Computed values

Ba3Ti2MnO9 (P-3m1) by r2SCAN → lattice constant a 5.600 Å, lattice constant c 6.859 Å
MnFe₂Co₂ (P3m1, trigonal), Ga on the Fe site (Ga_Fe) (next to 9 Fe and 3 Mn), 25% Ga by PBEsol (remark: doubtful) → density of states within about 0.4 eV of the Fermi level 1.239 states/eV per atom, spin polarisation near the Fermi level -1.13 %, net spin moment of the cell 6.856 μB, largest spin moment on one atom 1.998 μB
calcium tungstate (CaWO₄) (P2/c, monoclinic), neutral missing O atom (v_O) (4-fold site), 24-atom cell by HSE06 → calculated widest gap near the Fermi level 2.882 eV, calculated gap between filled and empty levels 2.128 eV
Ba₄SiGe(112̄0) surface (R3̄m, rhombohedral), 13.9 Å film by r2SCAN → surface energy 0.50 J/m²
CuFeCoGe2 (Pmma) by PBEsol+SOC → density of states within about 0.4 eV of the Fermi level 0.669 states/eV per atom
BaZnIn₄(110) surface (Cmcm, orthorhombic), 13.5 Å film by PBEsol → density of states within about 0.2 eV of the Fermi level 0.436 states/eV per atom
Pt9ZnSn2 (P4/mmm), neutral Zn-on-Pt antisite (site 3 of 4), 24-atom cell by r2SCAN → mean outward shift of the defect site's first shell of neighbours -0.035 Å, largest shift of a host atom 0.065 Å
Sc₄NbCo₅(110) surface (P4/mmm, tetragonal), 8.7 Å film by PBEsol → magnetic moment 0.04 μB per atom
Cd₄Zn₃S₇ (Imm2, orthorhombic) by PBEsol → calculated widest gap near the Fermi level 1.291 eV, calculated gap between filled and empty levels 1.291 eV
Cd₂Zn₃S₃Se₂ (Cm, monoclinic), neutral missing S atom (v_S) (next to 1 Cd and 3 Zn), 30-atom cell by HSE06 → calculated widest gap near the Fermi level 1.970 eV, calculated gap between filled and empty levels 1.970 eV
ZrSe₂I₂, P on the Se site (P_Se) (site 1 of 2) in a sheet, 1 in 12 by HSEsol → calculated widest gap near the Fermi level 1.070 eV, calculated gap between filled and empty levels 1.070 eV, net spin moment of the cell 1 μB, largest spin moment on one atom 0.170 μB
Sc₃PdAl₃Si₂ (P31m, trigonal), Sn on the Si site (Sn_Si), 1 in 6 by PET-OMat-S (machine-learned potential) → substitution energy 0.75 eV
CuAg₃Hg₂Si₂Se₄Te₄ (C2, monoclinic) by MACE-MPA-0+D3(BJ) (machine-learned potential) → highest zone-centre vibration of the computed cell 363.2 cm⁻¹, energy of mixing from Cu2HgSiSe2Te2 and Ag2HgSiSe2Te2 in the Aem2 structure -6.733 meV/atom
pyrochlore indium germanate, P on the O site (P_O) (2-fold site), 1 in 28 by HSE06 → calculated widest gap near the Fermi level 0.415 eV, net spin moment of the cell 1 μB, largest spin moment on one atom 0.306 μB; vs experimental value: undoped In2Ge2O7 (C2/m): band gap 4.43 eV
VB₂F₈ (C2/m, monoclinic), O on the F site (O_F) (site 3 of 3), 12.5% O by r2SCAN+D3(BJ) → net spin moment of the cell 2 μB, largest spin moment on one atom 1.581 μB
Ba₃TaSn₂O₉ (P4/mmm, tetragonal), neutral Ta self-interstitial (Taᵢ), 30-atom cell, from the pure elements by HSE06 (remark: doubtful: it includes the strain energy of another functional's geometry) → formation energy 4.49 eV